GGA-PBEsol predicts that Vac_Cu[0] in Cu₄AuRh in F4̄3m, No. 216 (24 atoms per supercell) has a density of states within about 0.4 eV of the Fermi level of 0.500 states/eV per atom.
r2SCAN+SOC predicts that a neutral Mg-on-Y antisite in Mg3Y3IrCuZn in P3 (27-atom cell) has a density of states within about 0.4 eV of the Fermi level of 0.676 states/eV per atom.
TM gives InNiRh₂B in P4/mmm, No. 123 a density of states within about 0.4 eV of the Fermi level of 0.396 states/eV per atom.
GGA-PBEsol predicts that Ru_Si in fluorite-type nickel disilicide (1-in-16 replacement) has a density of states within about 0.4 eV of the Fermi level of 0.370 states/eV per atom.
r²SCAN gives Pt2Cu in C2/m a density of states within about 0.4 eV of the Fermi level of 0.784 states/eV per atom.
GGA-PBEsol gives Ti_Zr (site 2 of 3) in Zr₅N₂ in P1̄, No. 2 (1-in-20 replacement) a density of states within about 0.4 eV of the Fermi level of 0.710 states/eV per atom.
MS-PBEl gives Hf_Ta in MoW₂Ta₂N₅ in P6̄m2, No. 187 (1-in-8 replacement) (remark: doubtful: the cells may differ in a second way, such as a distortion that only some of them made, so their differences needn't come from the stated change) a density of states within about 0.4 eV of the Fermi level of 0.285 states/eV per atom.
r²SCAN gives Oᵢ[0] in Al₃CuRu in I4mm, No. 107 (25 atoms per supercell) a density of states within about 0.4 eV of the Fermi level of 0.236 states/eV per atom.
HSE gives Vac_Pt[0] in PdPtTi in Pnma, No. 62 (24 atoms per supercell) a density of states within about 0.4 eV of the Fermi level of 0.484 states/eV per atom.
GGA-PBEsol gives Vac_Ti[0] in Pt₃Ti₂Hf₃ in P6₃/mcm, No. 193 (32 atoms per supercell) a density of states within about 0.4 eV of the Fermi level of 0.937 states/eV per atom.
GGA-PBEsol gives Ca_Fe (next to 4 Fe and 4 Ga) in D03 GaFe₃ (1-in-24 replacement) a density of states within about 0.4 eV of the Fermi level of 0.948 states/eV per atom, a spin polarisation near the Fermi level of -30.59 % and a largest spin moment on one atom of 2.418 μB.
GGA-PBEsol gives Ag_Al[0] (site 2 of 3) in Al₃AgTi₂ in Amm2, No. 38 (36 atoms per supercell) a density of states within about 0.4 eV of the Fermi level of 0.661 states/eV per atom, a spin polarisation near the Fermi level of -1.39 %, a net spin moment of the cell of 1.961 μB and a largest spin moment on one atom of 0.284 μB.